First-principles data

- Co5MnTi4 (P4/mmm): DFT-r2SCAN C13 103.6 GPa, C33 271.1 GPa, C44 97.66 GPa, highest spin magnetic moment among all atomic sites 3.593 Bohr magnetons, Poisson's ratio (Hill) 0.260, isotropic aggregate VP 6.406 km/s
- Ru3Rh3Co (R3m), (11-20) surface, 5.3 Å film: DFT-r2SCAN net spin moment 0.7 μ_B/atom
- Mo3ReS4Se4 (Imm2), W substituting for Mo (next to 4 S and 2 Se), 1 in 6: DFT-r2SCAN (remark: doubtful: the average over energy may be far from the value at the Fermi level itself, and can even change the other way) N(E) within ~0.4 eV of EF 0.226 states/eV per atom
- BN (F-43m), Mn substituting for B, 1 in 27: DFT-r2SCAN calculated widest band gap in the vicinity of the Fermi level 1.617 eV, calculated gap between the highest occupied and lowest unoccupied levels 0.000 eV; vs expt.: undoped BN (zincblende, F-43m): band gap = 6.4 eV (300 K)
- FeNb4P (P4/mcc), neutral phosphorus on the iron site (PFe), 24-atom simulation cell: DFT-HSE06 N(E) within ~0.4 eV of EF 0.548 states/eV per atom
- Fe5GeNi6 (Immm): DFT-HSE06 (remark: doubtful: the cells may be in different spin or electronic states, so their differences needn't come from the stated change) net spin moment 1.6 μ_B/atom
- N2ScY (C2), neutral yttrium on the scandium site (YSc) (site 1 of 3), vs. pure elements, 36 atoms/cell: PET-OMat-S+D3(BJ) (machine-learned potential) energy of formation 0.4 eV
- CaGa4Ti2 (I4/mmm): DFT-PBEsol incompressibility 89 GPa